Simulation summary

Within PBEsol+DMFT, V2ZnO6 (C2, no. 5) (+1.5% biaxial strain in the (100) plane) is found to have a largest long-lived d-shell local moment in the paramagnetic state of 0.000 μB and an instantaneous d-shell moment (maximum over sites) of 1.468 μB.

Within DFT (PBEsol), NiNb2 (C2/m, no. 12) is found to have a volume per atom of 15.1 Å3/atom.

MoZrSe3Te (P3m1, no. 156) (+3% shear strain between [1-100] and [0001]) was studied in DFT-LDA, where its DOS near EF (about ±0.2 eV) equals 0.353 states/eV per atom.

Nb2ScYGe2 (P4mm, no. 99) was studied in DFT (PBEsol), where its volume per atom equals 19.6 Å3/atom.

Within r2SCAN+SOC, CuLaS2 (P3m1, no. 156) (+2.25% shear strain between [0001] and [1-100]) is found to have a ΔE vs. the undeformed cell of 0.786 meV atom⁻¹ and a shearing stress of 0.502 GPa.

Sr2CuZn (R3m) was studied in DFT (r2SCAN), where its volume per atom equals 32.8 Å3/atom.

ZrCaSiGeO7 (P1, no. 1) was studied in N12, where its computed band gap equals 4.81 eV.

Within DFT (r2SCAN), Ba3SrCaO5 (Cm) is found to have an ε∞ (isotropic average) of 3.798 and a n_avg (long-wavelength limit, mean over directions) of 1.949.